Calculations on intermetallic La2Y3Ir2 (C2/m, monoclinic) with r²SCAN yield a field gradient's asymmetry (La) of 0.45, a field gradient Vzz (Ir) of -23.7 ×10²¹ V/m² and a field gradient's asymmetry (Ir) of 0.80.

With r²SCAN, we obtain for intermetallic ZrAuZnGa (Pmmm, orthorhombic) a quadrupole coupling size (Au) of 169 MHz and a highest NQR line (Au) of 87.2 MHz.